{"compound": "rhombohedral ordered In0.8Ga0.2P(11-20) slab", "space_group": "R3m", "system": "4.2 Å film", "method": "r²SCAN", "ionization energy [eV]": 5.69}
{"compound": "orthorhombic ordered SnS1.5Se0.5", "space_group": "Pmc21", "system": "2D form, 1 layer", "method": "revPBE+D3(BJ)", "cleavage energy [J/m2]": 0.55}